{"formula": "Ba2Zr2Ni3O8", "sg": "I4/mmm", "xc": "MACE-MPA-0 (machine-learned potential)", "remark": "without LO-TO splitting", "ω_max(Γ) [cm⁻¹]": 490}
{"formula": "Er₃CoSi₃", "sg": "#12", "xc": "PBE", "unit-cell edge length a [Å]": 10.36, "b [Å]": 4.140, "lattice constant c [Å]": 13.34, "conventional unit cell angle β [°]": 111.0}
{"formula": "CoNiAl₂", "sg": "#25", "case": "+0.5% [001] uniaxial strain", "xc": "PET-MAD-S 1.6 (machine-learned potential)", "E_strain [meV atom⁻¹]": 0.155, "uniaxial stress (tension positive) [GPa]": 0.797}
{"formula": "RbAgVF₆", "sg": "#74", "xc": "PBE+U", "formation energy from the elements [eV atom⁻¹]": -2.69}
{"formula": "I-aurous bromide", "case": "under +1.2% shear between [001] and [100]", "xc": "PBE+D3(BJ)", "mean nearest-neighbour (NN) spacing [Å]": 2.438, "minimum first-shell distance around Br [Å]": 2.437, "maximum distance from Br to its first-shell neighbors [Å]": 2.440}
{"formula": "zincblende silver monoiodide", "case": "initially cubic ZB", "xc": "PBE+D3(BJ)", "mass per unit volume [g/cc]": 5.687, "mean nearest-neighbour (NN) spacing [Å]": 2.813, "unit-cell edge length a [Å]": 6.497, "shortest Ag–X distance (X any atom) [Å]": 2.813, "expt.": "density 5.683 g/cm³ (miersite (α), 303 K), a = 6.495 Å (miersite, sphalerite type, 298 K, X-ray diffraction)"}
{"formula": "1T-platinum(IV) selenide", "case": "(0001) plane strained biaxially by +2.4%", "xc": "LDA", "DOS within ~0.2 eV of EF [states/eV per atom]": 0.242, "E_strain [meV atom⁻¹]": 13.90, "mean in-plane normal stress in the tension-positive convention [GPa]": 4.972}
{"formula": "EuSrO2", "sg": "P4/mmm", "xc": "PBE", "mass per unit volume [g/cc]": 6.669, "mean nearest-neighbour (NN) spacing [Å]": 2.564}
{"formula": "VNbC₂", "sg": "#123", "xc": "RPBE", "formation energy from the elements [eV atom⁻¹]": -0.49}
{"formula": "Al₂AsSb", "sg": "#156", "case": "+1% [0001] uniaxial strain", "xc": "r2SCAN", "hole effective mass mh* harmonically averaged over directions [m_0]": 0.245}
{"formula": "TiNbS₄", "sg": "#65", "xc": "MACE-MPA-0 (machine-learned potential)", "remark": "without LO-TO splitting", "ω_max(Γ) [cm⁻¹]": 361}
{"formula": "WO₃ (tungstia)", "sg": "#129", "xc": "PBE", "mass per unit volume [g/cc]": 6.756, "mean nearest-neighbour (NN) spacing [Å]": 1.829, "unit-cell edge length a [Å]": 5.339, "lattice constant c [Å]": 3.999, "shortest W–X distance (X any atom) [Å]": 1.751, "expt.": "a = 5.25, c = 3.915 Å (α (tetragonal), phase stable 720 to 900 C); WO3 (P21/c): density 7.16 g/cm³"}
{"formula": "Ti₂TaVSi₄", "sg": "#25", "case": "(001) plane strained biaxially by +0.5%", "xc": "PBE", "cell volume per atom [Å3/atom]": 14.9}
{"formula": "TiSi₂TaC₄", "sg": "#156", "case": "(112̄0) plane strained biaxially by -1.6%", "xc": "PET-OMAD-S (machine-learned potential)", "E_strain [meV atom⁻¹]": 7.133, "mean in-plane normal stress in the tension-positive convention [GPa]": -6.026}
{"formula": "TiNbCo₄", "sg": "#51", "xc": "PBEsol", "DOS within ~0.4 eV of EF [states/eV per atom]": 1.433, "spin polarization ratio near the Fermi energy [%]": -10.51, "maximum site-projected spin moment [Bohr magnetons]": 0.403}
{"formula": "2H-SiGe", "case": "uniaxially strained by +2.4% along [112̄0], zero transverse strain", "xc": "Tersoff (force field)", "E_strain [meV atom⁻¹]": 6.227, "uniaxial stress (tension positive) [GPa]": 3.850}
{"formula": "Sr₂HfSi₂O₈", "sg": "#100", "xc": "r2SCAN", "CBM effective mass [m_0]": 0.49}
{"formula": "InGaO₃", "sg": "#148", "case": "+1.6% biaxial strain in (0001), no Poisson relaxation", "xc": "HSE06@PBE", "calculated min. direct gap [eV]": 3.201, "expt.": "unstrained InGaO3 (β-Ga2O3 type, C2/m): band gap 3.3 eV (approximate)"}
{"formula": "GaAlP2", "sg": "R3m", "case": "+4.5% biaxial strain in the (0001) plane, other dimensions held", "xc": "PBEsol", "remark": "without LO-TO splitting", "ω_max(Γ) [cm⁻¹]": 400}
{"formula": "SnWO₅", "sg": "#6", "case": "(001) plane strained biaxially by +1%", "xc": "PBEsol", "cell volume per atom [Å3/atom]": 13.9}
{"formula": "WMoO6", "sg": "Cmm2", "xc": "PBEsol", "remark": "doubtful", "hole effective mass mh* harmonically averaged over directions [m_0]": 1.674}
{"formula": "Ru3Rh", "sg": "P-6m2", "case": "-0.5% biaxial strain in the (0001) plane", "xc": "PBE", "wavenumber of the lowest-lying optical phonon at the Brillouin zone centre (negative if imaginary) [cm⁻¹]": 122.7}
{"formula": "ZrSiO4", "sg": "I41/amd", "case": "-0.75% biaxial strain in the (001) plane", "xc": "PET-OMat-S (machine-learned potential)", "E_strain [meV atom⁻¹]": 1.371, "mean in-plane normal stress in the tension-positive convention [GPa]": -2.660}
{"formula": "Hf₂NbTi₅Si₈", "sg": "#25", "xc": "MACE-MPA-0 (machine-learned potential)", "wavenumber of the lowest-lying optical phonon at the Brillouin zone centre (negative if imaginary) [cm⁻¹]": -64.40}
{"formula": "Ni₆BAs₂", "sg": "#189", "xc": "LDA", "remark": "without LO-TO splitting", "ω_max(Γ) [cm⁻¹]": 536}
{"formula": "CuSn₃O₄", "sg": "#99", "case": "(001) plane strained biaxially by -1.6%", "xc": "r²SCAN+rVV10", "DOS within ~0.2 eV of EF [states/eV per atom]": 0.190}
{"formula": "GaTe (gallium monotelluride)", "case": "2D form", "xc": "CHGNet 0.3.0 (machine-learned potential)", "mean 2D Young's modulus [N/m]": 14.84}
{"formula": "Au₃Cu₃Sn₂", "sg": "#166", "xc": "MACE-MPA-0 (machine-learned potential)", "wavenumber of the lowest-lying optical phonon at the Brillouin zone centre (negative if imaginary) [cm⁻¹]": 28.34}
{"formula": "PbSe (lead monoselenide)", "case": "2D form, biaxially strained in plane by -1.2%", "xc": "r2SCAN", "hole effective mass mh* harmonically averaged over directions [m_0]": 0.137, "E_strain [meV atom⁻¹]": 3.686, "mean in-plane 2D stress (positive = tensile) [N/m]": -1.021}
{"formula": "MgAl₂O₄ (magnesium aluminium oxide)", "sg": "#160", "case": "(0001) plane strained biaxially by -1.5%", "xc": "revPBE", "CBM effective mass [m_0]": 0.39}
{"formula": "CdZn₃S₂Se₂", "sg": "#156", "case": "(0001) plane strained biaxially by -1.2%", "xc": "GLLB-SC", "hole effective mass mh* harmonically averaged over directions [m_0]": 0.426}
{"formula": "Ge3Sn", "sg": "P21/m", "xc": "LDA", "DOS within ~0.2 eV of EF [states/eV per atom]": 0.099}